ordered Ba₀.₅Ca₀.₅YO₄ (space group Cm) by MACE-MPA-0 (machine-learned potential) (remark: without LO-TO splitting) -> highest phonon wavenumber at q = 0 (without LO–TO splitting) 936 1/cm
chromium gallium carbide (Cr₅Ga₂C₃) (space group R3̄m) by PET-OMat-S (machine-learned potential) (remark: without LO-TO splitting) -> highest phonon wavenumber at q = 0 (without LO–TO splitting) 663 1/cm
intermetallic Nb₃Cr₈Zn (space group P3m1) by PET-OMat-S (machine-learned potential) (remark: without LO-TO splitting) -> highest phonon wavenumber at q = 0 (without LO–TO splitting) 368 1/cm
C₆H₈N₂O₂ (space group P2₁/c), under 3 GPa pressure by PET-OMat-S+D3(BJ) (machine-learned potential) (remark: without LO-TO splitting) -> highest phonon wavenumber at q = 0 (without LO–TO splitting) 3134 1/cm